Computed values

With r2SCAN+rVV10, we obtain for a surface Co atom (bonded to 9 Co, and to Cl of the adsorbate; 0.1 Å above the adsorbate-free surface's top heavy atom; one of 3 alike) beside the adsorbed product of the step MoO2Cl2 → MoO2Cl* + Cl* on bare Co(0001) (coverage 1.19 per nm²) (remark: the product may have lower forms) a minimum bond distance r_min(Co–Co) of 2.41 Å, a longest Co–Co bond length of 2.52 Å and a substrate–adsorbate bond distance d(Co–Cl) of 2.33 Å.